DFT results

- W(110), with half a layer of O in threefold hollows (2×1), surface W atom (bonded to O and 10 W, and to N of the adsorbate; 1.0 Å below the adsorbate-free surface's top heavy atom; one of 2 alike) beside the adsorbed product of the step Ti(NMe2)4 → Ti(NMe2)3* + NMe2*, coverage 0.88 per nm²: r2SCAN ΔSCF on r2SCAN+rVV10 geometries (remark: its lab check passed, but had no case like this; the product may have lower forms) core-level W 4f7/2 binding energy (from the Fermi level, calibrated to one measured line) 31.53 eV, core-level W 4f7/2 binding-energy shift (relative to the substrate's own line) 0.14 eV, initial-state part of the W 4f7/2 shift (relative to the substrate's own line) 0.30 eV, final-state (screening) part of the W 4f7/2 shift (relative to the substrate's own line) -0.16 eV
- α-cristobalite SiO2(101) with 4.9 single silanols per nm², etch step (*O)SiF(CH3)2 + H2O(g) → *OH + SiF(CH3)2(OH)(g) (H2O breaking the last Si-O back bond), 1.63 nm² cell: HSE06-D3(BJ)//r2SCAN+rVV10 lowest unoccupied level of the slab (after the step, with any gaseous product gone, relative to vacuum) -1.45 eV